DFT results

Calculations on monoclinic NaVO(PO<sub>4</sub>) (Cc, no. 9) with r2SCAN meta-GGA yield a mass density of 3.49 g/cm³ and an E<sub>coh</sub> of 5.47 eV atom⁻¹.